First-principles data

r2SCAN+U predicts that trigonal KFeSe$_{2}$O$_{6}$ (space group No. 164) has an energy of the lowest non-ferromagnetic order relative to the ferromagnetic state of -20 meV per magnetic atom. r2SCAN+U predicts that monoclinic WTi$_{3}$O$_{8}$ (space group No. 10) has an energy of the lowest non-ferromagnetic order relative to the ferromagnetic state of -130 meV per magnetic atom. r2SCAN+rVV10 gives La3RuN5 (space group P4/ncc) an energy of the lowest non-ferromagnetic order relative to the ferromagnetic state of -70 meV per magnetic atom.